Calculated properties

optB88-vdW//r2SCAN+rVV10 gives the reaction Mo(CO)6 → Mo(CO)5* + CO on OH-terminated amorphous InGaZnO4 (6.9 OH nm⁻²) (1.16 nm² cell) (remark: not checked against measurements; one patch of a glass that a learned potential made; the slab has a lower form) a reaction energy to the adsorbed products, relative to the separated reactants of -0.22 eV, an E(separated products) − E(separated reactants) of -0.01 eV and an energy of desorption of the volatile product of 0.22 eV.

HSE06 (partly with r2SCAN force constants) + T-matrix and Boltzmann transport gives Cu on Ga's site in zinc-blende GaP (F-43m) (charge -2, no free-carrier scattering, 1e20 defects/cm³) (remark: the same calculation in r2SCAN missed its lab check on dopants that give free carriers; the change in the bonds probably reaches beyond the atoms calculated) a κ_lat at 300 K with the defects modeled as pure mass disorder of 112 W m⁻¹ K⁻¹.

r²SCAN predicts that the 13 non-hydroxyl O atoms (those within 4 Å of the defect) at interstitial H (charge -1; as a hydroxyl; nearest metals Ga at 2.4 Å, Ga at 2.4 Å, Ga at 2.5 Å, In at 2.7 Å and In at 2.9 Å) in amorphous InGaZnO_x (In/Ga/Zn molar ratio 1/4/1) (remark: not checked against measurements; a learned potential made the glass; metals trap two of the electrons, and in HSE06 such forms are almost never as stable as charge +1; includes a lasting rearrangement of the glass; without the cell's charged background, about 0.2 eV higher per unit of positive charge) has an average defect-induced change in the initial-state O 1s binding energy of the same atoms of -0.14 eV.

HSE06 gives beta′-NbRu (r2SCAN structure) (remark: the lattice has imaginary phonons at 295 K in one or more functionals) a ⟨vF⟩ of 6.55 ×10⁵ m/s.

RPBE on rescaled PBEsol geometries gives ruthenium as a solute on the (110) face of cubic molybdenum (Im-3m) (unreconstructed, with the step along [1-11], on the vicinal (5 4 -1) surface with terraces 11.5 Å wide, one Ru per 8.1 Å of step, with Ru attached to the step as an adatom) an atomic magnetic moment of ruthenium of 0.0 μ_B.

PBEsol + defect scattering theory gives a Ti-on-Si antisite in orthorhombic titanium monosilicide (Pnma) (remark: not checked against measurements; only the initial slope, as a whole at.% may add far less; it's magnetic in only some functionals) a Tr(Δρ0)/(3c) (c → 0) of 155 μΩ cm per at.%.

TASK gives an O vacancy with added NH near the interface of amorphous Al2O3 on amorphous InGaZnO4 (1.5 Å into the amorphous InGaZnO4 from interface 1) (remark: one site in one model; a metastable level in HSE06; the same calculation in HSE06 missed its lab check) a (+2/+1) charge transition level above the a-InGaZnO4 VBM of 1.36 eV.

ωB97M-V//ωB97X-D3(BJ) predicts that the gas-phase dissociation MoCl3(OMe)⁻ → MoCl2(OMe) + Cl⁻ (remark: not checked against measurements) has a 0 K dissociation energy of 2.22 eV.

HSE06 gives a native Si interstitial in beta-trisilicon tetranitride (P6_3/m) (charge -3, spin 1/2, about C3h symmetry, nucleus: N with 3 Si at 1.70 to 1.81 Å, 3.01 Å from the atom with the most spin, mean of 6 alike) a p-projected spin magnetization within the atom's PAW sphere of 0.018 electrons.

HSE06 + a hydrogenic model with r2SCAN's band mass gives Mg at the Ga position in CuAu-I Ga0.5Al0.5As (an ordered alloy) (remark: not checked against measurements) an acceptor level (0/-) above Ev of 0.04 eV and an acceptor level (0/-) below Ec of 1.81 eV.

r2SCAN+rVV10 predicts that a freestanding anatase-phase (I41/amd) TiO2 nanosheet with (100) faces and 8 cation layers (2×1 cell, with 4 H2O taken up on each face per 72 Å² cell) (remark: not checked against measurements) has an effective coordination number (ECoN) of cation layer 1, counted from the surface (average of the two surfaces) of 5.5, an effective coordination number (ECoN) of cation layer 2, counted from the surface (average of the two surfaces) of 5.8, an effective coordination number (ECoN) of cation layer 3, counted from the surface (average of the two surfaces) of 5.9 and an effective coordination number (ECoN) of cation layer 4, counted from the surface (average of the two surfaces) of 5.9.

HSE06 ΔSCF on r2SCAN+rVV10 geometries predicts that an F atom (in F5Mo; bonded to Mo; one of 4 alike) of reacted MoF6 (split into F5MoO (with O from the slab, with no bond to the surface) and F (on Al)) on amorphous Al2O3 with a surface OH density of 7.2 nm⁻² (coverage 0.90 per nm²) (remark: not checked against measurements; one small patch, and a learned potential made the glass; the surface is metastable, as it has a lower form; includes a rearrangement of the slab; other products may be lower) has an EB(F 1s) − EB(F 1s, F bonded to Mo in MoF6 gas) of -2.69 eV.

rev-vdW-DF2 gives the reaction Ir(acac)(CO)2* + H* → Ir(CO)2* + Hacac* on Ir(111) (Hacac: acetylacetone (enol), acac: acetylacetonate) (remark: this method puts whole depositions too far uphill) a reaction energy at infinite separation of the adsorbed species of 0.46 eV.

r²SCAN gives a Si dangling bond (backed by three O) with added H near the interface of nitrided SiO2 on Si(110) (6.1 Å into the amorphous SiO2 from interface 1) (remark: one site in one model; this method missed its lab check) a Si-H bond length, charge state 0 of 1.468 Å, a harmonic wavenumber of the Si-H stretching vibration for charge state 0 of 2294 cm⁻¹, an anharmonic Si-H stretch LVM frequency, charge state 0 of 2228 cm⁻¹, a harmonic Si-D bond-stretching wavenumber, charge state q = 0 of 1651 cm⁻¹ and an anharmonic Si-D stretching frequency, charge state 0 of 1616 cm⁻¹.

ωB97M-V//ωB97X-D3(BJ) predicts that gaseous SiMe3Br (name: bromotrimethylsilane) (remark: not checked against measurements) has a vertical ionization potential of 10.05 eV and an adiabatic ionisation potential (AIP) of 9.72 eV.

r2SCAN+rVV10 predicts that 3-atom Cu cluster on the Cu(111) surface (lowest heaped or upright form) has a minimum intra-cluster Cu-Cu bond length of 2.31 Å, a shortest adsorbate–Cu(surface) distance of 2.39 Å, a Q_Bader of the cluster of 0.07 e, a cluster net spin magnetic moment from Hirshfeld analysis of 0.0 μ_B and a cluster–support adhesion energy, E_adh (gas-phase cluster fixed in the adsorbed geometry as reference, positive for binding) of 5.12 eV.

HSE06 on r2SCAN geometries gives an O atom (bonded to 3 In and 1 Ga; 3.36 Å from the defect) at interstitial H (charge -1; as a hydroxyl; nearest metals Ga at 2.3 Å, In at 2.4 Å, Ga at 2.6 Å, Zn at 2.6 Å and In at 2.6 Å) in amorphous InGaZnO_x (In/Ga/Zn molar ratio 1/2/1) (remark: such values missed their lab check; a learned potential made the glass; metals trap two of the electrons, and in HSE06 such forms are almost never as stable as charge +1; includes a lasting rearrangement of the glass) a ¹⁷O quadrupolar coupling constant C_Q of -2.80 MHz.

RPBE at r2SCAN's lattice gives Zn on Si's site next to interstitial H in diamond cubic Si (Fd-3m) (charge 0, C1 but nearly Cs symmetry, local vibrational mode: the highest of 2, mainly a stretch of Si-H) (remark: rough, as the stretch pulls hard on its neighbours) a harmonic vibrational frequency (64-site supercell, single k-point) of 2081 cm⁻¹.

RPBE gives W occupying Si sites at the (211) twin boundary of C11b WSi2 (one antisite atom per 0.85 nm²) (remark: not checked against measurements) a Rice-Wang Δ(2γ_int) per antisite atom, negative if embrittling, with the antisite atom at its most stable site on either fracture surface of 0.31 eV.

r²SCAN predicts that aluminum solute at the Σ7 CSL symmetric tilt boundary (321)[-111] in fcc rhodium (substituting for Rh 1.9 Å from the boundary plane, one solute atom per 0.81 nm²) (remark: this method missed its lab check) has an E_seg vs. substitutional solute in bulk Rh (E_seg < 0: segregation favored) of 0.06 eV.

transition-state theory on ωB97M-V//r2SCAN+rVV10 predicts that the reaction O-H* + Hf(NMe2)4 → O-Hf(NMe2)3* + HNMe2 (Hf(NMe2)4 = tetrakis(dimethylamido)hafnium) at a full inhibitor layer of bis(dimethylamino)dimethylsilane (bound by SiMe2(NMe2)2 + H* → SiC4H12N* + C2H7N; 3.1 per nm²), less one molecule per cell, on OH-terminated amorphous Ta2O5 (4.7 OH nm⁻²) (1.27 nm² cell, gas at 10 Pa) (remark: not checked against measurements; from a constrained structure, not a true saddle; one patch of a glass that a learned potential made; the slab has a lower form; with estimated vibrations) has an activation energy for reaction out of the adsorbed state from the Arrhenius equation at 250 °C of 0.31 eV, a decadic logarithm of the rate coefficient in s⁻¹ for reaction out of the adsorbed state at 250 °C of 5.4, a base-10 logarithm of the reverse rate coefficient in s⁻¹ at 250 °C of 2.5 and a log10 of the fraction of impinging molecules that react at 250 °C of -4.8.

LAK on r2SCAN geometries gives an O atom (bonded to 3 Ga; 3.70 Å from the defect) at an O vacancy (charge +2; the missing O was bonded to 3 Ga; nearest metals Ga at 2.2 Å, Ga at 2.4 Å, Ga at 2.7 Å, Ga at 3.4 Å and Ga at 3.5 Å) in Ga2O3 in the amorphous phase (remark: such values missed their lab check; a learned potential made the glass) a ¹⁷O quadrupolar coupling constant C_Q of 6.39 MHz.

r²SCAN gives the As interstitial in cubic indium sesquioxide (in the lowest form on its migration path) (remark: a rival form or path lies close; not checked against measurements) an algebraically smallest eigenvalue of Pij, the elastic dipole tensor, in the +3 charge state with EF at the valence-band edge (positive if the crystal expands) of 16.7 eV, an intermediate principal double-force moment of the defect (elastic dipole, positive = expansive), charge +3, Fermi level at the top of the valence band of 16.7 eV and a largest principal value of the elastic dipole tensor in charge state +3 with the Fermi level at the VBM (positive for lattice expansion) of 28.4 eV.

HSE06 on r2SCAN+rVV10 geometries predicts that a slab model of the orthorhombic Pbcn Hf0.5Zr0.5O2 (010) surface (free-standing, 6 cation layers) (indexed on a 4.9 × 5.7 × 5.2 Å cell, Hf and Zr in alternate planes, with 1 H2O taken up on each face per 26 Å² cell) (remark: this method missed its lab check; it may have no barrier to the lower form; sensitive to the arrangement of H; only metastable; the k-mesh can miss a band edge) has an ionisation energy I from bulk Ev at the face with higher E_vac of 8.66 eV and an E_vac − E_VBM(bulk) on the side with the lower vacuum level of 8.30 eV.

HISS gives interstitial O near the interface of amorphous Al2O3 on amorphous InGa3Zn2O8 (0.9 Å into the amorphous InGa3Zn2O8 from interface 2, bonded to 1 Al + 1 In + 1 O at charge +2, bonded to 1 Ga + 1 In + 1 Zn at charge -2, Fermi level at the VBM of amorphous InGa3Zn2O8, against O2 molecules) (remark: one site in one model; not checked against measurements) a defect formation energy in charge state +1 of 0.04 eV and a defect formation energy in charge state 0 of 1.05 eV.

optB88-vdW//rev-vdW-DF2 gives the bond-breaking step that turns adsorbed CH3C(CH2)NH2 into adsorbed CH3C(CH2)NH plus hydrogen adatom on Ni/Si-terminated NiSi(111) (remark: the same calculation in rev-vdW-DF2 missed its lab check) an energy barrier for the surface reaction from the adsorbed initial state of 1.28 eV and an Ea,app (from the gas-phase reactant) of -0.99 eV.

ωB97M-V//ωB97X-D3(BJ) predicts that the gas-phase dissociation MnMe(CO)⁻ → MnMe⁻ + CO (remark: not checked against measurements; spin-contaminated) has a 0 K dissociation energy of 0.53 eV.

r²SCAN predicts that the asymmetric 35.4° grain boundary (1 -4 1)/(-11 -4 5) (Σ27) in L12 Al3Li has a largest void radius, taken to atomic centers with no atomic radius subtracted of 2.27 Å.

transition-state theory on r2SCAN+rVV10 gives the reaction O-AlMe(OiPr)* + H → O-Al(OiPr)(CH2)* + H2 (hydrogen abstraction by a radical; following O-H* + AlMe2(OiPr) → O-AlMe(OiPr)* + CH4; the grafted Al is bonded to one O and one OH of the surface) on hydroxylated α-cristobalite SiO2(101) with 4.9 single silanols per nm² (1.63 nm² cell) (remark: not checked against measurements) a log10(rate/s⁻¹) per free site from the gas at 1 Torr, 100 °C of 4.4, a log10(rate/s⁻¹) per free site from the gas at 1 Torr, 200 °C of 4.5, a log10(rate/s⁻¹) per free site from the gas at 1 Torr, 300 °C of 4.5 and a log10(rate/s⁻¹) per free site from the gas at 1 Torr, 400 °C of 4.5.

r2SCAN+rVV10 predicts that Y-Ta co-doped m-HfO2 (P21/c), 6.25 cat% Y and 6.25 cat% Ta (clamped to the polar phase's (001) plane at -2% biaxial strain, in its own lowest orientation, one quasi-random Hf28Y2Ta2O64 cell) has a crystal density of 10.178 g/cm^3 and an effective polar optical phonon frequency of 360 cm⁻¹.

r2SCAN+rVV10 gives a tetragonal PbTiO3(001) thin film (space group P4mm) with silver (001) top and bottom electrodes shorted together (17 cation planes thick, ending in PbO, fcc Ag strained to fit the film, abrupt single-domain model) (remark: this method missed its lab check; the electrode is strained by up to 5.0%; sensitive to the k-mesh; a band edge is near the Fermi level in r2SCAN+rVV10, so carriers may spill into the film; includes any change in the interface's bonding) an n-type SBH difference between polarization states (away from minus toward the electrode) of 1.43 eV, an electron barrier change ΔΦn upon switching, scaled to the thick-film limit (polarization away from the electrode minus toward it) of 2.17 eV and an eff. screening length of 0.105 Å.

optB86b-vdW gives a 4-monolayer-thick WS2 film stacked AbA/BcB/CbC/BcB from bottom to top (sites lettered from the bottom, anions in capitals) (remark: not checked against measurements) a lattice constant (fixed at the monolayer value) of 3.168 Å, an interlayer binding energy per interface of 25.26 meV/Å^2, an electrostatic potential of the top vacuum region relative to the bottom one of -57.7 mV and an out-of-plane 2D polarization (positive upward) of -0.511 pC/m.